{"compound": "rutile titanium dioxide", "system": "oxygen–titanium divacancy (V_{O}–V_{Ti}), charge -1, spin 1/2, about C1 symmetry, nucleus: Ti with 6 O at 1.75 to 2.14 Å, 1.98 Å from the atom with the most spin", "method": "r²SCAN on HSE06 geometries", "remark": "this charge is never the stable one", "e²qQ/h of ⁴⁷Ti [MHz]": 24.2, "spin density integrated over the atom's Voronoi cell [electrons]": -0.029}